DFT results

Compound; Space group; Theory; Remark; Result
CaAu2; Imma; hybrid DFT (HSE06); not checked against measurements; "product ρλ of resistivity and mean free path (constant mean free path, along a) 12.2 ×10⁻¹⁶ Ω m²; product ρλ of resistivity and mean free path (constant mean free path, along b) 20.7 ×10⁻¹⁶ Ω m²; product ρλ of resistivity and mean free path (constant mean free path, along c) 14.8 ×10⁻¹⁶ Ω m²; product ρλ of resistivity and mean free path (constant mean free path, averaged over directions) 15.2 ×10⁻¹⁶ Ω m²"
YPt2Si2; I4/mmm; r2SCAN + SOC; "not checked against measurements; the lattice has imaginary phonons at 295 K in one or more functionals"; "product ρλ of resistivity and mean free path (constant mean free path, along a) 13.6 ×10⁻¹⁶ Ω m²; product ρλ of resistivity and mean free path (constant mean free path, along c) 10.1 ×10⁻¹⁶ Ω m²; product ρλ of resistivity and mean free path (constant mean free path, averaged over directions) 12.2 ×10⁻¹⁶ Ω m²"
MoPt2-type WPt2; -; LAK; not checked against measurements; "product ρλ of resistivity and mean free path (constant mean free path, along a) 5.13 ×10⁻¹⁶ Ω m²; product ρλ of resistivity and mean free path (constant mean free path, along b) 11.2 ×10⁻¹⁶ Ω m²; product ρλ of resistivity and mean free path (constant mean free path, along c) 20.7 ×10⁻¹⁶ Ω m²; product ρλ of resistivity and mean free path (constant mean free path, averaged over directions) 9.02 ×10⁻¹⁶ Ω m²"